DFT results

At the r²SCAN+rVV10 level, the reaction MoO2Br2 → MoO2Br* + Br* at a full inhibitor layer of aniline (bound by aniline → C6H6N* + ½ H2; 2.7 per nm²), less one molecule per cell, on pristine W(110) (cell footprint 1.48 nm²) shows a reacting Mo-Br distance at the transition state of 3.04 Å, a reacting Mo-W distance at the transition state of 3.01 Å and a reacting Br-W distance at the transition state of 3.52 Å.